Calculated properties

Sr2BN2Cl (space group R-3m) by r²SCAN → lowest zone-center optical phonon frequency (negative if imaginary) 54.63 cm-1